First-principles data

crystal	symmetry	system	method	remark	vacuum work function [eV]
Sc3CP	Cmcm	(110) surface, 10.0 Å film	r²SCAN	-	3.40
Cu₂IrNi	No. 99	(110) surface plane, film thickness 5.5 Å	PBEsol	-	5.06
IrPtSi	No. 216	(110) surface plane, film thickness 6.0 Å	vdW-DF	-	5.18
In₂NZr₄	No. 141	(001) surface plane, film thickness 13.8 Å	LDA	doubtful	4.10